We ran HSE06@PBE on trigonal HgZnS$_2$(11$\bar{2}$0) in P3m1, trigonal (7.9 Å film) and found that its electron affinity (EA) is 4.07 eV.
We ran r2SCAN on trigonal SnSi$_7$ in P3m1, trigonal and found that its a is 3.922 angstrom and its c-axis lattice parameter is 13.04 angstrom.
We ran PBE on D03 TaW$_3$ and found that its bulk elastic modulus is 278 GPa.
When cubic Cs$_2$GeI$_6$(111) in Fm$\bar{3}$m, cubic (6.5 Å film) is calculated with r2SCAN (remark: doubtful: it includes the strain energy of another functional's geometry), the surface formation energy is 0.07 J m⁻².
We ran PBE+D3(BJ) on the neutral S vacancy (VS) (site 1 of 3) in trigonal Al$_4$SeS$_3$ in P3m1, trigonal (32-atom cell, from the pure elements) and found that its E$_f$ is 3.85 eV.
When the (111) surface of LuIn3 in Pm-3m (10.4 Å film) is calculated with PBEsol (remark: doubtful), the DOS near E$_F$ (about ±0.2 eV) is 0.486 states/eV per atom.
When a 2D form of monoclinic AlB$_5$N$_6$ in Cm, monoclinic (2 layers) is calculated with LDA (remark: doubtful), the ionisation energy is 5.89 eV.
We ran revTPSS on the (100) surface of BPS4 in I-4 (13.2 Å film) and found that its ionisation energy is 5.64 eV.
We ran r2SCAN on the neutral Co vacancy (VCo) (site 1 of 2) in monoclinic Co$_3$NiSi$_8$ in C2/m, monoclinic (36-atom cell) and found that its DOS near E$_F$ (about ±0.4 eV) is 0.226 states/eV per atom.
We ran PBE+D3(BJ) on a 2D form of trigonal HfSeTe in P3m1, trigonal (1 layer) and found that its avg. NN distance r$_{NN}$ is 2.740 angstrom, its thickness between the outermost atoms is 3.369 angstrom and its a is 3.817 angstrom.
We ran PBE on F incorporated on the N sublattice (FN) (site 1 of 3) in rhombohedral Zr$_6$CN$_3$ in R3, rhombohedral (1 in 9) and found that its substitution energy is -0.36 eV.
When Cl incorporated on the O sublattice (ClO) in rhombohedral Y$_2$CO in R$\bar{3}$m, rhombohedral (1 in 7) is calculated with PBE (remark: doubtful: the average over energy may be far from the value at the Fermi level itself, and can even change the other way), the DOS near E$_F$ (about ±0.4 eV) is 0.109 states/eV per atom.
We ran HSE06@PBE on tetragonal CdZn$_2$S$_2$Se in I$\bar{4}$m2, tetragonal and found that its theoretical E$_{gap}$ is 2.30 eV.
When a sheet of WTeS in C2/m (2 layers) is calculated with rev-vdW-DF2, the electron effective mass m* is 0.55 m₀.
We ran PET-OMat-S (machine-learned potential) on hexagonal Be$_2$YN$_2$Br(11$\bar{2}$0) in P$\bar{6}$m2, hexagonal (7.8 Å film) (remark: doubtful: the cells may differ in a second way, such as a distortion that only some of them made, so their differences needn't come from the stated change) and found that its surface formation energy is -0.01 J m⁻².
When orthorhombic BaFe$_2$Se$_3$(001) in Pnma, orthorhombic (4.5 Å film) is calculated with SevenNet-0 (machine-learned potential) (remark: not the ground state), the surface formation energy is 0.38 J m⁻².
We ran HSE06@PBE on wurtzite SiGe in P63mc and found that its theoretical E$_{gap}$ is 0.97 eV. In experiments on Si0.5Ge0.5 (alloy, amorphous), the optical gap is 1.43 eV (film, hydrogenated a-Si,Ge:H, about 50 at.% Ge, magnetron sputtered, Tauc plot).
When the neutral W vacancy (VW) in CsCl-type TaW (32-atom cell) is calculated with PBE, the DOS near E$_F$ (about ±0.4 eV) is 0.777 states/eV per atom.
We ran PBEsol on cubic BaSnO3 in Pm-3m and found that its a is 4.135 angstrom. Experimentally, it has a = 4.116 Å (cubic).
We ran PBE+D3 on a 2D form of Bi$_2$Se$_3$ (bismuth(III) selenide) and found that its electron affinity (EA) is 5.15 eV.
We ran PBEsol on the (11-20) surface of PdNi in P-6m2 (8.0 Å film) and found that its vacuum work function is 4.80 eV.
We ran LDA on a 2D form of monoclinic TiSnS$_2$Se$_2$ in Pm, monoclinic (2 layers) (remark: doubtful: it includes the strain energy of another functional's geometry) and found that its cleaving energy is 0.27 J m⁻².
When trigonal AlB$_2$P$_2$As(11$\bar{2}$0) in P3m1, trigonal (8.7 Å film) is calculated with HSE06@PBE, the ionisation energy is 5.56 eV.
We ran PBE on tetragonal Pb$_2$TeS in P4/mmm, tetragonal and found that its Debye temperature Θ$_D$ from the average sound velocity is 192.0 K.